Within transition-state theory on r²SCAN+rVV10 (no better than guessing on published processes), the initial uptake of bis(cyclopentadienyl)dihydridomolybdenum after the inhibitor acetic acid (100 Pa; a layer with a one-molecule gap in each cell wherever it stays) on bare TiN(100) versus amorphous Al2O3 with 7.2 OH per nm² (precursor at 10 Pa) (remark: this method missed its lab check on sticking probabilities; first steps on ideal surfaces, not a film's selectivity; one patch of a glass that a learned potential made; the limits are for a further step that takes 1 s or no time; the slab has a lower form; this approach missed its lab check on selectivity; uptake on Al2O3 is rough; uptake on TiN(100) is rough) is found to have a lower limit of log10 of the uptake rate on TiN(100) over that on Al2O3 (150 °C) of -13.5, a lower limit of log10 of the uptake rate on TiN(100) over that on Al2O3 (250 °C) of -13.4, a lower limit of log10 of the uptake rate on TiN(100) over that on Al2O3 (350 °C) of -13.4, a upper limit of log10 of the uptake rate on TiN(100) over that on Al2O3 (150 °C) of 32.5, a upper limit of log10 of the uptake rate on TiN(100) over that on Al2O3 (250 °C) of 1.3 and a upper limit of log10 of the uptake rate on TiN(100) over that on Al2O3 (350 °C) of 3.2.